{"compound": "(101)-oriented alpha-cristobalite SiO2 with 4.9 Q3 Si-OH surface sites per nm²", "system": "band of the O-H stretch of weakly hydrogen-bonded OH bonded to Si (the lower in wavenumber of 2 such; one mode per cell) at the reacting site after the step O-H* + HfCp2Me2 → O-Hf(C5H5)2Me* + CH4, slab model with a cell area of 1.6 nm²", "method": "rev-vdW-DF2", "remark": "such values missed their lab check in r2SCAN+rVV10; the product may have lower forms", "harmonic wavenumber [cm-1]": 3509}
{"compound": "O interstitial near the Al2O3/GaN(0001) interface", "system": "0.0 Å into the GaN from interface 2, the N face, (000-1), of GaN against Al2O3, bonded to 3 Ga at charge +2, bonded to 3 Al at charge -2", "method": "TASK", "remark": "one site in one model; not converged with the cell's size; its depth differs with its charge; the same calculation in HSE06 missed its lab check", "effective correlation energy U (charge -1) [eV]": -1.18}
{"compound": "bare monoclinic HfO2(-111)", "system": "N atom (in C6H18N3Sn; bonded to 2 C and Sn, and to Hf of the surface; one of 2 alike) of the adsorbed product of the step Sn(NMe2)4 → Sn(NMe2)3* + NMe2*, coverage 0.76 per nm²", "method": "HSE06 ΔSCF on r2SCAN+rVV10 geometries", "remark": "not checked against measurements; the product may have lower forms", "core-level N 1s binding-energy shift (relative to N bonded to 2 C and Sn in gaseous Sn(NMe2)4) [eV]": 0.68}
{"compound": "CH3OH* → CH3O* + H* step on the (111) facet of Ir precovered with 1.9 hfac per nm²", "system": "1.61 nm² cell, hfac: hexafluoroacetylacetonate", "method": "harmonic transition-state theory on rev-vdW-DF2", "remark": "this method missed its lab check on clean surfaces' barriers; the barrier may be too high, as the path starts above the reactants' lowest state; any barrier to entering the layer is left out", "log10 of the reaction probability per collision from the gas (300 °C, if the layer doesn't block it)": -4.1}
{"compound": "amorphous oxide of In and Ga in the atomic ratio 1:5", "system": "Ga atom (bonded to 5 O; 3.59 Å from the defect) at an O vacancy (charge 0; the missing O was bonded to 3 Ga; nearest metals Ga at 1.4 Å, Ga at 1.7 Å, Ga at 2.1 Å, Ga at 3.1 Å and Ga at 3.6 Å)", "method": "r2SCAN meta-GGA", "remark": "such values missed their lab check; a learned potential made the glass", "quadrupole coupling C_Q of ⁷¹Ga [MHz]": 22.4, "field-gradient asymmetry η": 0.07}
{"compound": "non-crystalline In–Ga–Zn oxide with [In]:[Ga]:[Zn] = 2:1:2", "system": "O atom (bonded to 1 In, 1 Ga and 2 Zn at 1.96 to 2.18 Å), no defects, quench #5", "method": "r2SCAN with semicore states", "remark": "such values missed their lab check; a learned potential made the glass", "quadrupole coupling C_Q of ¹⁷O [MHz]": -1.94}
{"compound": "non-crystalline In–Ga–Zn oxide with [In]:[Ga]:[Zn] = 1:4:1", "system": "O atom (neighbours Ga at 1.87 Å (which has 4 O), Ga at 1.92 Å (5 O), Ga at 1.94 Å (4 O), In at 2.62 Å (6 O)), defect-free quenched configuration #2, spectral broadening 1 eV, measured ZnO peak used as the energy calibration standard", "method": "LAK with a full core hole on r2SCAN geometries", "remark": "not checked against measurements; a learned potential made the glass", "peak cross-section of the O K-edge absorption (1st of 2 peaks) [Mb]": 1.33, "peak cross-section of the O K-edge absorption (2nd of 2 peaks) [Mb]": 1.14}
{"compound": "Re_3 cluster on monolayer MoTe2", "system": "most stable of the structures adsorbed flat", "method": "r2SCAN+rVV10", "remark": "the flat form isn't level", "shortest Re-Re distance within the cluster [Å]": 2.18, "shortest distance to a surface Te atom [Å]": 2.57, "net Bader charge on the cluster [e]": 0.22, "net Hirshfeld spin moment on the cluster [μB]": 1.1, "adhesion energy against the free cluster frozen in this shape (positive if bound) [eV]": 3.75}
{"compound": "reaction NiH(tmeda)Cl* → Ni(tmeda)Cl* + H* on Al-terminated NiAl(100)", "system": "tmeda: tetramethylethylenediamine", "method": "harmonic transition-state theory on r2SCAN+rVV10//rev-vdW-DF2", "remark": "the same calculation in rev-vdW-DF2 missed its lab check on barriers", "log10 of the forward rate constant in s⁻¹ (200 °C)": 7.3, "log10 of the forward rate constant in s⁻¹ (300 °C)": 8.4, "log10 of the forward rate constant in s⁻¹ (400 °C)": 9.2, "log10 of the backward rate constant in s⁻¹ (300 °C, per site at unit coverages)": 9.7}
{"compound": "rutile SnO2", "space_group": "P42/mnm", "system": "Ni on Sn's site, net spin 3 μB at charge -1 and 2 μB at charge -2", "method": "DD-r2SCAN + one-dimensional multiphonon theory with HSE06 coupling", "remark": "the spin is unsure; other routes probably dominate; such values missed their lab check badly, and real capture can be far faster", "direct multiphonon capture cross-section at 300 K (electron capture at charge -1) [cm²]": 2.2e-22, "direct multiphonon capture cross-section at 300 K (hole capture at charge -2) [cm²]": 9e-20}
{"compound": "MoSi2", "space_group": "I4/mmm", "system": "rhodium-for-molybdenum substitution (Rh(Mo)), chemical potentials bounded by the elemental phases or spontaneous vacancy formation, competing compounds not considered", "method": "RPBE on r2SCAN geometries", "remark": "not checked against measurements; may not be converged with the cell's size", "solution energy (Mo-rich, Rh from bulk Rh) [eV]": 1.01, "solution energy (Si-rich, Rh from bulk Rh) [eV]": -0.37}
{"compound": "bixbyite In2O3", "space_group": "Ia-3", "system": "copper-for-indium substitution (Cu(In)), S6 site of the In sublattice, net charge +2", "method": "r2SCAN + T-matrix", "remark": "not checked against measurements; the defect's scattering is probably a little low; a charged defect's resonance can depend on the cell's size; sensitive to a small gap between the defect's levels", "lowest resonant phonon-scattering frequency (sharp or broad, from the scattering phase shifts) [THz]": 4.6}
{"compound": "amorphous oxide of Ga and Zn in the atomic ratio 2:1", "system": "Zn atom (bonded to 4 O; 3.74 Å from the defect) at an O vacancy (charge +2; the missing O was bonded to 3 Ga; nearest metals Ga at 1.7 Å, Ga at 1.9 Å, Ga at 2.5 Å, Ga at 3.3 Å and Zn at 3.3 Å)", "method": "LAK on r2SCAN geometries", "remark": "such values missed their lab check; a learned potential made the glass; includes a lasting rearrangement of the glass; the sign means little, as η is near 1", "quadrupole coupling C_Q of ⁶⁷Zn [MHz]": 19.2}
{"compound": "amorphous oxide of Ga and Zn in the atomic ratio 1:2", "system": "O atom (neighbours Zn at 1.89 Å (which has 4 O), Zn at 2.02 Å (4 O), Zn at 2.07 Å (4 O), Zn at 2.16 Å (4 O)), no defects, quench no. 7, restructured to lower energy, spectral broadening 1 eV, energy calibration based on the experimental peak position of ZnO", "method": "r2SCAN with a full core hole", "remark": "not checked against measurements; a learned potential made the glass", "peak cross-section of the O K-edge absorption (1st of 4 peaks) [Mb]": 1.03, "peak cross-section of the O K-edge absorption (2nd of 4 peaks) [Mb]": 0.92, "peak cross-section of the O K-edge absorption (3rd of 4 peaks) [Mb]": 0.52, "peak cross-section of the O K-edge absorption (4th of 4 peaks) [Mb]": 0.45}
{"compound": "Ge(001)–HfO2 interface", "system": "Ge atom (bonded to 3 Ge at 2.51 to 2.61 Å; 0.0 Å from the defect's centre; 0.2 Å into the Ge from the interface) at a Ge dangling bond (backed by three Ge) (charge -1; 0.2 Å into the Ge from the interface) in a stack", "method": "HSE06 ΔSCF", "remark": "atoms' shifts narrowly missed their lab check; one small model of the interface", "core-level Ge 2p binding-energy shift (relative to the mean line inside the Ge without the defect) [eV]": -0.92}
{"compound": "bare (10-10) surface of AlN", "system": "ordered monolayer of the amine C10H6F17N (R-NH2 → RNH2*, R = 1H,1H,2H,2H-perfluorodecyl), 2-molecule cell, 2.59 molecules/nm²", "method": "BEEF-vdW on rev-vdW-DF2 geometries", "remark": "not checked against measurements; protons moved, so the layer isn't quite the equation's product", "reaction energy per molecule (from the uncoated surface and the gas, negative if favourable) [eV]": -3.18}
{"compound": "O vacancy with added NH near the interface of Al2O3 on Al0.25Ga0.75N(0001)", "system": "0.8 Å inside the a-Al2O3 layer, measured from interface 1 with the Ga-face (0001) of Al0.25Ga0.75N", "method": "TASK", "remark": "one site in one model; shallow levels aren't counted", "stable charge across the gap of Al0.25Ga0.75N [e]": 0.00}
{"compound": "6-atom Mo cluster on clean h-La2O3(0001)", "system": "energetically preferred 3D or upright adsorption geometry", "method": "r2SCAN+rVV10", "shortest Mo-Mo distance within the cluster [Å]": 2.26, "shortest distance to a surface O atom [Å]": 2.04, "net Bader charge on the cluster [e]": 0.33, "net Hirshfeld spin moment on the cluster [μB]": 0.0, "adhesion energy against the free cluster frozen in this shape (positive if bound) [eV]": 6.43}
{"compound": "Ni2Si", "space_group": "Pnma", "system": "one Cl atom captured by the Si monovacancy, Cl adjacent to 9 Ni", "method": "r2SCAN meta-GGA", "remark": "rough, from a coarse k-mesh", "relaxation volume [Å³]": 6.2}
{"compound": "CH2CHCH(CH2)O adsorbed on Rh(100)", "method": "rev-vdW-DF2", "remark": "this method missed its lab check", "formation energy (against CH4(g), H2O(g) and H2(g)) [eV]": 3.06}
{"compound": "amorphous Al2O3/amorphous InGaZn4O7 heterostructure", "system": "O atom (bonded to 3 Al at 1.74 to 1.91 Å and 1 Zn at 2.05 Å; 2.4 Å from the defect's centre; 2.1 Å into the amorphous Al2O3 from the interface) at an O vacancy (charge 0; 0.1 Å into the amorphous Al2O3 from the interface) in a stack", "method": "HSE06 ΔSCF", "remark": "atoms' shifts narrowly missed their lab check; one small model of the interface; includes a wider rearrangement of the stack", "core-level O 1s binding-energy shift (relative to the same atom without the defect) [eV]": -0.52}
{"compound": "hydroxylated Al2O3(0001) of the α phase, with 15.3 bridging OH groups per nm²", "system": "reaction O-H* + (O)2InMe* → (O)3In* + CH4 (later ligand exchange; following O-H* + InMe3 → O-InMe2* + CH4 and then O-H* + O-InMe2* → (O)2InMe* + CH4; the grafted In is bonded to two O and one OH of the surface), computational cell spanning 1.37 nm^2", "method": "r2SCAN+rVV10", "highest occupied level of the slab (before the step, relative to vacuum) [eV]": -5.42, "lowest unoccupied level of the slab (before the step, relative to vacuum) [eV]": -0.85, "change in the cell's outward dipole (at the transition state, from the surface before the step) [e Å]": 0.09}
{"compound": "amorphous oxide of In and Zn in the atomic ratio 1:2", "system": "O atom (bonded to 2 In and 2 Zn; 3.10 Å from the defect) at an O vacancy (charge 0; the missing O was bonded to 2 In and 2 Zn; nearest metals In at 1.7 Å, Zn at 2.1 Å, Zn at 2.4 Å, In at 2.6 Å and Zn at 3.2 Å)", "method": "r2SCAN meta-GGA", "remark": "such values missed their lab check; a learned potential made the glass; it may ionize in a larger cell", "quadrupole coupling C_Q of ¹⁷O [MHz]": 1.93, "field-gradient asymmetry η": 0.43}
{"compound": "atomic F adsorbed on Ru/Si-terminated CsCl-type RuSi(110) precovered with 14.4 Si per nm²", "system": "periodic surface cell of 0.97 square nanometres", "method": "rev-vdW-DF2", "remark": "the surface itself rearranges", "net Bader charge on the adsorbate [e]": -0.87, "work function change on adsorption [eV]": 0.41, "highest harmonic wavenumber of the adsorbate [cm-1]": 607}
{"compound": "InGaZnO4 (R3m) with Tl on 6.25% of the Zn sites (7.7×10²⁰ cm⁻³)", "system": "crystal with Ga and Zn in separate layers, periodic array of neutral dopants, at the undoped r2SCAN lattice", "method": "r2SCAN meta-GGA", "remark": "not checked against measurements", "mean linear lattice strain if the cell were freed [%]": 0.339, "lattice strain along c if the cell were freed [%]": 0.621, "lattice strain perpendicular to c if the cell were freed [%]": 0.198, "linear lattice strain per dopant density [Å³]": 4.42, "calculated change in the band gap from the dopants' lattice strain alone [eV]": -0.046}
{"compound": "N on O's site near the interface of amorphous HfO2 on amorphous InGaZn4O7", "system": "0.2 Å into the amorphous InGaZn4O7 from interface 2, at a site bonded to 2 Hf + 1 Zn", "method": "HSE06 hybrid DFT", "remark": "one site in one model; shallow levels aren't counted; includes a wider rearrangement of the stack; a more oxidized form may be more stable", "stable charge with the Fermi level at the VBM of amorphous InGaZn4O7 [e]": 5, "stable charge with the Fermi level at the CBM of amorphous InGaZn4O7 [e]": 1}
{"compound": "Zn2SnO4 (P4122), with 6.25% of Zn replaced by W (1.5 × 10^21 cm^-3)", "system": "neutral periodic dopants (6 O neighbours), undoped r2SCAN lattice, 2 site symmetry", "method": "r2SCAN meta-GGA", "remark": "not checked against measurements", "mean nearest-neighbor distance of W [Å]": 2.119, "shortest nearest-neighbor distance of W [Å]": 2.096, "longest nearest-neighbor distance of W [Å]": 2.141, "displacement of W from the lattice site [Å]": 0.07, "magnetic moment per dopant [μB]": 3, "mean nearest-neighbor distance of the replaced atom in the undoped host [Å]": 2.123}
{"compound": "ZrCl4 + CH3SH → Zr(CH3S)Cl3 + HCl protolysis transition state in the gas phase", "system": "singlet reaction channel", "method": "ωB97X-D3(BJ)", "H-Cl distance (forming bond) [Å]": 1.39, "H-Cl Mayer bond order (forming bond)": 0.68}
{"compound": "OH- and H-passivated Si(100)-2×1 (one of each per dimer, OH lining one side of the row and H the other)", "system": "C atom (in a molecule with no bond to the surface; bonded to H, C and N; C-C 1.37 Å, C-N 1.37 Å) of intact adsorbed imidazole, adsorbate coverage of 0.85 per nm²", "method": "r2SCAN ΔSCF on r2SCAN+rVV10 geometries", "remark": "the surface is metastable, as it has a lower form", "core-level C 1s binding energy (from the vacuum level of the adsorbate-free surface, calibrated to one measured line) [eV]": 291.00}
{"compound": "the reaction CH3CH(CH3)OH* → CH3C(CH3)OH* + H* on Ru(0001) precovered with 1.3 dmpd per nm²", "system": "1.59 nm² cell, dmpd: 2,4-dimethylpentadienyl", "method": "r2SCAN+rVV10//rev-vdW-DF2", "remark": "the same calculation in rev-vdW-DF2 missed its lab check on clean surfaces' barriers; the clean surface's cell may differ in width", "energy of the transition state less that on the clean surface, both relative to the gas [eV]": 0.18}
{"compound": "GaN(0001) with 75 % Cl coverage relative to top-layer Ga", "system": "ligand transfer Cl* + HCOOH → HCOO* + HCl, which hands HCOO to a top Ga atom (originally bonded to 3 N and 2 Cl), in-plane supercell area: 1.05 nm2", "method": "rev-vdW-DF2//r2SCAN+rVV10", "remark": "not checked against measurements; other bonds change too; the polar slab has an unscreened field; the product has a lower form", "reaction energy (from the separated reactants to the separated products) [eV]": 0.46}
{"compound": "individual Re atom on the (111) surface of Au", "method": "transition-state theory on RPBE with r2SCAN+rVV10's prefactor", "remark": "the same calculation in r2SCAN+rVV10 missed its lab check on barriers; the prefactor is assumed, and may be tenfold off", "rate per path of exchange with a surface atom (25 °C) [s⁻¹]": 1.5e+09, "rate per path of exchange with a surface atom (100 °C) [s⁻¹]": 6.3e+09, "rate per path of exchange with a surface atom (250 °C) [s⁻¹]": 3.3e+10, "rate per path of exchange with a surface atom (400 °C) [s⁻¹]": 8.1e+10}